We ran r²SCAN with HSE06's shift on amorphous Hf43Al37Zr20 oxide (remark: a learned potential made the glass) and found that its computed Tauc gap is 5.46 eV and its refractive index at 633 nm is 1.980. When amorphous In26.8Sn11O62.2 is calculated with r²SCAN with HSE06's shift (remark: a learned potential made the glass), the refractive index at 633 nm is 2.122. When amorphous Al16.9Ba10.7Si9.3La7.6O34.4N21.1 is calculated with r²SCAN with HSE06's shift (remark: a learned potential made the glass), the computed Tauc gap is 3.89 eV and the refractive index at 633 nm is 1.944. When amorphous Al43.4O39.6N17 is calculated with r²SCAN+rVV10 (remark: a learned potential made the glass), the density is 3.106 g/cm³, the Young's modulus is 185 GPa, the mean coordination of the cations is 4.27, the mean bond length is 1.830 Å and the formation energy is -2.60 eV/atom. We ran r²SCAN+rVV10 on amorphous GeSbSe (atomic ratio Ge:Sb:Se = 27:19:54) (remark: a learned potential made the glass) and found that its density is 4.899 g/cm³, its Young's modulus is 21.9 GPa, its mean coordination is 2.76, its mean bond length is 2.530 Å and its formation energy is -0.146 eV/atom. We ran r²SCAN+rVV10 on amorphous Sb50Se50 (remark: a learned potential made the glass) and found that its density is 5.417 g/cm³, its Young's modulus is 21.7 GPa, its mean coordination is 2.64, its mean bond length is 2.701 Å and its formation energy is -0.127 eV/atom. We ran r²SCAN with HSE06's shift on amorphous In39Sn38Ga23 oxide (remark: a learned potential made the glass) and found that its refractive index at 633 nm is 2.063. When amorphous Si28.3Ca7.5O64.2 is calculated with r2SCAN (remark: a learned potential made the glass), the static dielectric constant is 5.72. When amorphous Al15Hf12.7La9.7O62.5 is calculated with r2SCAN (remark: a learned potential made the glass), the static dielectric constant is 16.6. When amorphous Ta21.4Si6Ti2.4O70.2 is calculated with r²SCAN with HSE06's shift (remark: a learned potential made the glass), the computed Tauc gap is 4.68 eV and the refractive index at 633 nm is 1.979. When amorphous SiN:H (67 at.% Si, 19 at.% N and 14 at.% H, ρ = 2.244 g/cm³) is calculated with r²SCAN with HSE06's shift (remark: a learned potential made the glass; this method failed a lab check: refractive index), the refractive index at 633 nm is 3.344. We ran r2SCAN on amorphous Al21Si8.8Hf7O63.2 (remark: a learned potential made the glass) and found that its static dielectric constant is 8.97.